[PBEsol] Mg2SiS4 [P-3m1], +2% uniaxial strain along [11-20], other dimensions held: mean electron effective mass = 0.31 m_e
[r2SCAN] Sr₂LuAsO₆ [C2/m], on the lattice of Sr2LuSbO6: shear modulus (Hill average) = 62.60 GPa, Young's modulus (Hill average) = 157.8 GPa, Poisson's ratio (Hill average) = 0.261, longitudinal speed of sound in a polycrystal = 5.559 km/s, transverse speed of sound in a polycrystal = 3.163 km/s
[EV93] TiRhCoZn [F4̄3m]: density of states within about 0.2 eV of the Fermi level = 0.188 states/eV per atom, mean Fermi velocity = 3.760 10⁵ m/s
[r2SCAN] Hf2Cu2AlSiAs2 [P-4m2]: density = 8.876 g/cm³, mean distance to the nearest neighbour = 2.594 Å, lattice constant a = 3.675 Å, lattice constant c = 9.545 Å, mean distance from the Al site to its 8 nearest neighbours = 2.731 Å
[r2SCAN] MgCdZn₂S₄ [R3m], -0.75% biaxial strain in the (0001) plane: hole mass (harmonic mean over directions) = 0.590 m_e, energy relative to the unstrained cell = 1.035 meV/atom, mean in-plane stress, positive in tension = -0.909 GPa
[PBEsol] spinel nickel germanate: onset of strong absorption (10 per μm) = 1.166 eV, reflectance at 589 nm = 18.42 %, refractive index at 589 nm = 2.259, extinction coefficient at 589 nm = 0.675, refractive index at 193 nm = 1.511, extinction coefficient at 193 nm = 0.959
[PBEsol] SnMg2F6 [P-62m], +1% uniaxial strain along [0001], other dimensions held: lowest optical phonon at the zone centre (negative if imaginary) = 63.20 cm⁻¹, mean electronic relative permittivity = 2.575, long-wavelength refractive index (mean over directions) = 1.605, birefringence (extraordinary less ordinary index) = 0.028
[PET-OMat-S (machine-learned potential)] In₃Al₂GaN₅Sb [Cm]: bulk modulus = 68 GPa
[MACE-MPA-0 (machine-learned potential)] BaZrPd2Sb2 [P-3m1], -1.5% biaxial strain in the (0001) plane: volume = 24.8 Å³/atom
[MACE-MPA-0 (machine-learned potential)] DyNb₂Al₄ [I4/mmm]: formation energy = -0.43 eV/atom
[MACE-MPA-0 (machine-learned potential)] Ni₂CoAgIn₂ [Amm2]: volume = 17.8 Å³/atom
[r2SCAN+D3(BJ)] C₁₂H₁₆Cl₂AuN₄O₂ [P1̄]: lattice constant a = 3.792 Å, lattice constant b = 7.926 Å, lattice constant c = 12.43 Å, density = 2.321 g/cm³, mean distance to the nearest neighbour = 1.243 Å, shortest distance from Cl to its first shell of neighbours = 2.520 Å
[PBEsol+DMFT] HfTiRhAu₃ [P4mm]: largest lasting moment of a d shell in the paramagnet = 0.341 μB, largest instantaneous moment of a d shell = 1.636 μB, mass enhancement of the quasiparticles = 1.200
[PBEsol] CdZrCu₄ [F4̄3m]: volume = 14.1 Å³/atom
[PBEsol] NaLi₃ZrSe₂S₂ [Cmm2] (remark: without LO-TO splitting): highest zone-center phonon frequency = 446 cm-1
[r2SCAN] SrMg₃Ge₈O₂₀ [Pm]: density = 5.261 g/cm³, mean distance to the nearest neighbour = 1.887 Å, lattice constant a = 7.348 Å, lattice constant b = 5.672 Å, lattice constant c = 8.040 Å, β of the conventional cell = 90.20 °